Calculated properties

Within MACE-MPA-0 (machine-learned potential), Ag$_{3}$NiCo$_{3}$Ru in P1, No. 1 (P1 order with 43% unlike pairs) is found to have an E$_{rel}$ (reference: P1 ordering, 40% unlike pairs) of -1.640 meV atom⁻¹.